Simulation summary

amorphous In-Zn oxide (In:Zn = 1:1), Zn atom (bonded to 4 O; 3.97 Å from the defect) at an O vacancy (charge +2; the missing O was bonded to 1 In and 2 Zn; nearest metals Zn at 2.0 Å, In at 2.1 Å, Zn at 2.4 Å, Zn at 3.4 Å and Zn at 3.4 Å) by DFT-r2SCAN (remark: such values missed their lab check; a learned potential made the glass; includes a lasting rearrangement of the glass) -> ⁶⁷Zn C_Q 18.2 MHz, asymmetry parameter of the nuclear quadrupole interaction 0.37